First-principles data

substrate-free Hf0.5Zr0.5O2 film with a thickness of 8 cation layers, cut parallel to the (011) plane of the polar Pca21 crystal, polar axis c, Hf and Zr in alternate planes, with 1 × (3 O replaced by 2 N) on each face per 37 Å² cell; r2SCAN+rVV10 (remark: not checked against measurements); cation layer 1–2 spacing change vs. bulk (layer 1 at the positive polar face): -8.6 %; cation layer 2–3 spacing change vs. bulk (layer 1 at the positive polar face): 0.5 %; cation layer 3–4 spacing change vs. bulk (layer 1 at the positive polar face): -4.7 %; cation layer 4–5 spacing change vs. bulk (layer 1 at the positive polar face): 2.8 %; cation layer 5–6 spacing change vs. bulk (layer 1 at the positive polar face): 2.6 %; cation layer 6–7 spacing change vs. bulk (layer 1 at the positive polar face): -2.7 %
antipolar o-ZrO2 (001) film (Pbca, freestanding, 6 cation layers thick), +1.5% biaxially strained bare slab, indexed to a 10.1 × 5.3 × 5.1 Å cell; r2SCAN+rVV10 (remark: this method missed its lab check); interlayer relaxation between cation layers 1 and 2 relative to the bulk (numbered from the surface, averaged over both faces): 0.7 %; interlayer relaxation between cation layers 2 and 3 relative to the bulk (numbered from the surface, averaged over both faces): 0.9 %; interlayer relaxation between cation layers 3 and 4 relative to the bulk (numbered from the surface, averaged over both faces): 1.3 %
substrate-free HfO2 film with a thickness of 6 cation layers, cut parallel to the (010) plane of the polar Pca21 crystal, polar axis along c, under +1.5% biaxial strain, clean surfaces; r2SCAN+rVV10 (remark: this method missed its lab check; it may have no barrier to the lower form; only metastable); interlayer relaxation between cation layers 1 and 2 relative to the bulk (numbered from the surface, averaged over both faces): -4.2 %; interlayer relaxation between cation layers 2 and 3 relative to the bulk (numbered from the surface, averaged over both faces): 0.3 %; interlayer relaxation between cation layers 3 and 4 relative to the bulk (numbered from the surface, averaged over both faces): -1.0 %